First-principles data

Formula; Space group; Functional; Remark; Energy of formation [eV/atom]
ordered Ta0.5Nb0.5N; Pc; PBEsol; -; -1.34
Nb2Se5; Pmm2; MACE-MPA-0 (machine-learned potential); -; -0.39
Mg2Zn3S5; R3m; LDA; -; -1.12
AuGaF4; Cmmm; r²SCAN; doubtful: it includes the strain energy of another functional's geometry; -1.97